Calculated properties

According to r2SCAN+rVV10, a (120)-oriented Sc5Te4 surface (I4/m, #87) has a work function of 3.28 eV.

According to r2SCAN meta-GGA, the (331) surface of Rh2TaGa (Fm-3m) has a work function of 4.83 eV.

According to r2SCAN meta-GGA, a (100)-oriented rock salt lanthanum antimonide surface has a work function of 3.88 eV.

According to r2SCAN meta-GGA, the (111) surface of Zr3P (P42/n) has a work function of 3.59 eV.

At the r2SCAN+rVV10 level, the (310) surface of La3GaO (Pm-3m) shows a work function of 2.85 eV.

At the r2SCAN meta-GGA level, a (10-10)-oriented Co17Y2 surface (R-3m, #166) shows a work function of 4.06 eV.

At the r2SCAN meta-GGA level, a (100)-oriented AlMnPt2 surface (I4/mmm, #139) shows a work function of 4.77 eV.

According to r2SCAN meta-GGA, the (001) surface of ScCrC2 (Pmmn) has a work function of 3.74 eV.

According to r2SCAN+rVV10, a (10-12)-oriented La3TeS2 surface (P-3m1, #164) has a work function of 2.44 eV.

According to DFT (PBEsol), a (10-10)-oriented Zr2CAs surface (P6_3/mmc, #194) has a work function of 4.28 eV.

At the r2SCAN+D4 level, a (010)-oriented ScSe5 surface (Cmcm, #63) shows a work function of 5.73 eV.

According to r2SCAN meta-GGA, a (221)-oriented Cd6Pd surface (Cmcm, #63) has a work function of 4.05 eV.

According to r2SCAN meta-GGA, a (111)-oriented BeTa2 surface (I4/mcm, #140) has a work function of 4.16 eV.

According to r2SCAN meta-GGA, a (001)-oriented Dy2CO surface (I4_1/amd, #141) has a work function of 2.69 eV.

According to r2SCAN+D4, a (10-11)-oriented Ga2Ac2Te surface (R-3m, #166) has a work function of 2.53 eV.

At the r2SCAN meta-GGA level, a (112)-oriented NiNb4Si surface (P4/mcc, #124) (spin polarization neglected) shows a work function of 4.09 eV.

At the r2SCAN meta-GGA level, the (201) surface of SrPd4Sb2 (P42/mnm) shows a work function of 3.95 eV.

According to r2SCAN meta-GGA, a (40-1)-oriented In3Se2S2 surface (C2/m, #12) has a work function of 4.33 eV.

According to r2SCAN meta-GGA, a (100)-oriented Cr3Si-type OsMo3 surface has a work function of 4.49 eV.

According to r2SCAN meta-GGA, a (001)-oriented Ta5Ge3 surface (I4/mcm, #140) has a work function of 3.91 eV.

According to r2SCAN meta-GGA, a (110)-oriented tau-manganese aluminum surface (P4/mmm, #123) has a work function of 4.55 eV.

According to r2SCAN meta-GGA, a (0001)-oriented Bi10Te3 surface (R-3m, #166) has a work function of 4.05 eV.

According to r2SCAN meta-GGA, a (211)-oriented AlY3N surface (Pm-3m, #221) has a work function of 2.87 eV.

At the r2SCAN+rVV10 level, a (010)-oriented Ba2KO surface (Cmme, #67) shows a work function of 2.20 eV.